Formula  Space group  Case  Functional  Remark  Result
TlBiMo2O6 (thallium bismuth molybdenum oxide)  Pmm2  (100) in-plane biaxial strain of -3%  rev-vdW-DF2  -  DOS within ~0.2 eV of EF 0.342 states/eV per atom; mean in-plane stress (negative in compression) -12.51 GPa
Mo2CoNi2 intermetallic  I4mm  -  PW91  -  DOS within ~0.2 eV of EF 1.024 states/eV per atom; electron spin polarization in an energy window around EF -47.42 %; highest spin magnetic moment among all atomic sites 1.159 μB
Ru2Cl5Br  Amm2  (001) in-plane biaxial strain of +3%  r2SCAN+rVV10  -  DOS within ~0.2 eV of EF 0.778 states/eV per atom
PtGe  F-43m  -  DFT (PBE)  -  DOS within ~0.2 eV of EF 0.440 states/eV per atom; ⟨vF⟩ 9.110 10⁵ m/s; total-energy difference E − E_Pnma 271.7 meV per atom
Ba2RuNbO6  P4/mmm  -1.5% biaxial strain in the (110) plane  DFT-LDA  -  DOS within ~0.2 eV of EF 0.423 states/eV per atom; electron spin polarization in an energy window around EF -0.93 %; highest spin magnetic moment among all atomic sites 0.195 μB
Ti3Zn intermetallic  Pmm2  +1.5% biaxial strain in (001), no Poisson relaxation  WC  -  DOS within ~0.2 eV of EF 1.060 states/eV per atom; ⟨vF⟩ 1.444 10⁵ m/s; strain energy Es 5.837 meV per atom; mean in-plane stress (negative in compression) 3.756 GPa
Ga4Bi3P (gallium bismuth phosphide)  P-43m  -  RPBE  doubtful  DOS within ~0.2 eV of EF 0.075 states/eV per atom
Fe3PtNi4  R-3m  +2.25% biaxial strain in the (0001) plane  DFT (PBE)  -  DOS within ~0.2 eV of EF 1.010 states/eV per atom; electron spin polarization in an energy window around EF -68.97 %; highest spin magnetic moment among all atomic sites 2.695 μB
LuNi2B2C  I4/mmm  -  DFT-LDA  -  DOS within ~0.2 eV of EF 0.487 states/eV per atom
Ca2BiTaO6 (calcium bismuth tantalum oxide)  P4/mmm  -  LAK  doubtful  DOS within ~0.2 eV of EF 0.096 states/eV per atom
CoSrNO2  P4/mmm  -  WC  -  DOS within ~0.2 eV of EF 0.709 states/eV per atom
Pt4Si3Ge  Pm  (001) in-plane biaxial strain of +3%  r2SCAN meta-GGA  -  DOS within ~0.2 eV of EF 0.246 states/eV per atom; strain energy Es 20.83 meV per atom; mean in-plane stress (negative in compression) 6.771 GPa